Calculations on platinum palladium silicide (PtPdSi<sub>2</sub>) (P2<sub>1</sub>/m, #11) with PET-OMat-S (machine-learned potential) (remark: without LO-TO splitting) yield a highest phonon wavenumber at q = 0 (without LO–TO splitting) of 386 1/cm.
With MACE-MPA-0 (machine-learned potential), we obtain for the CuPt-ordered In<sub>2</sub>AsSb(11-20) surface (4.5-Å-thick slab) a surface energy per unit area of 0.3 J m⁻².
With GGA-PBEsol, we obtain for SnSi3C4 (P-43m) a volume of 12 A^3/atom.
Calculations on tellurium-site bismuth (site 3 of 3) in SnGe<sub>4</sub>Te<sub>5</sub> (Cm, #8) (x_Bi = 10%) with GGA-PBE yield a theoretical energy separation between the highest filled and lowest empty states of 0.000 eV.
With r²SCAN, we obtain for tungsten ruthenium oxide (WRuO<sub>4</sub>) (P-42<sub>1</sub>m, #113) (remark: doubtful: it includes the strain energy of another functional's geometry) an enthalpy of formation of -1.8 eV/atom.
Calculations on substitutional cobalt in fcc Cu (1/27 substitution) with GGA-PBEsol (remark: doubtful) yield a spin polarisation in the vicinity of the Fermi level of -21.40 %, a total magnetic moment per cell of 0.616 Bohr magnetons and a max. atomic spin moment m<sub>s</sub> of 0.708 Bohr magnetons.
With GGA-PBEsol, we obtain for H4Li4O10SSe (P1) an avg. distance from S to its 4 NNs of 1.486 Å.
Calculations on a two-dimensional (2D) nanosheet of indium sulfide (InS) (P6<sub>3</sub>/mmc, #194) (2-layer) with DFT-LDA yield an ionization potential (IP) of 6.2 eV.
Calculations on Ca2CuO2Br2 (I4/mmm) with PBE+D3(BJ) yield an electronic density of states near the Fermi level (within about 0.2 eV) of 0.126 states/eV per atom.
With optB88-vdW, we obtain for tantalum telluride (TaTe<sub>2</sub>) (P6<sub>3</sub>/mmc, #194) an electronic density of states near the Fermi level (within about 0.4 eV) of 0.678 states/eV per atom.
With GGA-PBEsol, we obtain for the (100) surface of GeSc2Te4 (I-4m2) (8.7 Å film) an ionization potential (IP) of 4.7 eV.
Calculations on Eu<sub>3</sub>Zn<sub>6</sub>As<sub>5</sub>P (P31m, #157) with GGA-PBEsol yield a volume of 20 A^3/atom.
Calculations on Zn<sub>6</sub>SeTe<sub>5</sub> (C2, #5) with HSE06@PBE yield a theoretical bandgap energy of 2.1 eV.
Calculations on SnGeSi4 (Imm2) with r²SCAN (remark: doubtful) yield an electron effective mass of 0.27 mₑ.
With r²SCAN+D3(BJ), we obtain for a two-dimensional (2D) nanosheet of beta-GaS (2-layer) an electron effective mass of 0.51 mₑ.
With GGA-PBEsol, we obtain for manganese-site bismuth in MgMnSeTe (Pm, #6) (1/8 substitution) (remark: doubtful: the moment doesn't fit the electron count, so bands are partly filled on this k-mesh) a total magnetic moment per cell of 5.171 Bohr magnetons and a max. atomic spin moment m<sub>s</sub> of 4.176 Bohr magnetons.